Calculated properties

With PET-OMat-S+D3(BJ) (machine-learned potential), we obtain for HfZrS3Se (space group Pm) (+1% uniaxial strain along [001]) an elastic strain energy of 0.873 meV/atom and a stress along the uniaxial loading direction (positive for tension) of 1.220 GPa.
With rVV10, we obtain for monoclinic Sn₂O₃ (space group #12) (+1% (001) biaxial strain) an elastic strain energy of 1.114 meV/atom and an avg. in-plane stress (+ = tension) of 1.108 GPa.